Simulation summary

The B–Al complex (B_{C}–Al_{Si}) in 4H-SiC (4H polytype, charge +1, spin 1/2, on the hexagonal site of Si and the quasi-cubic site of C, about Cs symmetry, nucleus: Si with 3 C at 1.86 to 1.90 Å and 1 B at 1.96 Å, 1.96 Å from the atom with the most spin, mean of 2 alike) was studied in PBEsol on HSE06 geometries (remark: this charge is never the stable one; probably depends on the cell's size; the isotropic part lacks core polarization), where its ²⁹Si isotropic hyperfine coupling constant equals 0.88 MHz and its silicon-29 dipolar hyperfine coupling constant (A∥ − A_iso)/2 equals -5.40 MHz.
Interstitial Ti in zinc-blende GaAs (net magnetization 2 μB (q = +2), 3 μB (q = +1)) was studied in HISS (remark: such values missed their lab check), where its photoluminescence linewidth at 0 K for recombination of a conduction-band electron with the defect in charge state +2 equals 0.12 eV and its emission linewidth at 0 K for hole capture by the +1 charge state equals 0.12 eV.
Interstitial H in zinc-blende InAs in F4̄3m, cubic (q = +1) was studied in PBEsol (partly with r²SCAN force constants) + T-matrix (remark: not checked against measurements; the defect's scattering is probably a little low; a charged defect's resonance can depend on the cell's size; the host's gap nearly or wholly closes in this functional; rough, as an atom is too loosely held to be harmonic), where its lowest resonant phonon-scattering frequency, sharp or broad, from the scattering phase shifts equals 1.1 THz.
Within HSE06 on r²SCAN+rVV10 geometries, α-PbO₂-type TiO₂ with 2 Al and 1 Mo both substituting for Ti per 16 formula units (fully optimized lattice, most stable atomic arrangement found) (remark: the same calculation in r2SCAN+rVV10 missed its lab check; these methods wrongly put other TiO2 phases below rutile; the α-PbO2-type cell's phonons weren't tested) is found to have an E_rel (rutile reference) of 2.6 meV per formula unit.
Ge on Al's site next to a vacancy of N in wurtzite AlN in P63mc (net spin 0 μB at charge +2 and 1 μB at charge +1) was studied in DD-r²SCAN, where its ε(2+/1+) − Ev equals 3.50 eV and its Ec − ε(2+/1+) equals 3.14 eV.
Within PBEsol, the band of the Si-C stretch of CH3 bonded to Si (mixed with the wag of SiH2 bonded to C and Si; one mode per cell) at the reacting site after the step SiH3CH3(g) → SiH2CH3* + H* (at the two atoms of one dimer (bare Si and bare Si)) on bare Si₀.₅Ge₀.₅(001)-2×1 (A_cell = 2.5 nm²) (remark: the product may have lower forms) is found to have an average interatomic distance in the bonds that stretch of 1.876 angstrom.
Within r²SCAN on r²SCAN+rVV10 geometries, a surface Si atom (bonded to 3 N, and to Cl of the adsorbate; 0.1 Å above the adsorbate-free surface's top heavy atom) beside intact adsorbed HCl on clean β-Si₃N₄(101̄0) surface (areal coverage of 0.76 per square nanometer) (remark: at best metastable, as a reacted form is lower) is found to have a Q_Bader of Si (ground state) of 3.00 e and a net Bader charge of the core-ionized silicon atom, core-hole charge included of 2.87 e.
Within HSE06 ΔSCF, a Zn atom (bonded to 4 O at 1.96 to 2.08 Å; 2.0 Å from the defect's centre; 0.1 Å into the amorphous In3GaZn2O8 from the interface) at an O vacancy (charge +2; 0.4 Å into the amorphous HfO2 from the interface) in a stack of a-HfO₂ on a-In₃GaZn₂O₈ (remark: atoms' shifts narrowly missed their lab check; one small model of the interface; includes a wider rearrangement of the stack; atoms move off their sites) is found to have a ΔBE(Zn 2p) vs. the interior mean of defect-free amorphous In₃GaZn₂O₈ of 0.69 eV.